Simulation summary

We ran HSE06+D3(BJ) on Sc2SSeTe in P2_1/m and found that its calculated smallest direct gap is 1.437 eV and its hole mass (harmonic mean over directions) is 0.371 m_e.